At the ωB97X-D3(BJ) level, gaseous GaMe2(hmds) (name: (bis(trimethylsilyl)amido)dimethylgallium) shows a Ga-C distance (center to ligand) of 1.967 Å, a Ga-N distance of 1.861 Å, a C-Ga-C angle of 122 degrees and a C-Ga-N angle of 119 degrees.

At the ωB97X-D3(BJ) level, TS(Ga(CH3)3 + Si2Cl6 → Ga(SiCl3)(CH3)2 + SiCl3CH3, gas-phase silylation) (reaction path with spin multiplicity 1) shows a Ga-C distance (breaking bond) of 2.12 Å, a Ga-C Mayer bond order (breaking bond) of 0.58, a Si-Si distance (breaking bond) of 2.34 Å, a Si-Si Mayer bond order (breaking bond) of 0.90, a Ga-Si distance (forming bond) of 3.42 Å and a Ga-Si Mayer bond order (forming bond) of 0.00.